Calculated properties

PET-MAD-S 1.6 (machine-learned potential) gives Pb4Cd2Te3Se3 (C2) (remark: doubtful: the cell and its end members may not have kept one structure) an excess enthalpy over a mechanical mixture of Immm Pb2CdSe3 and Immm Pb2CdTe3 of 12.58 meV atom⁻¹.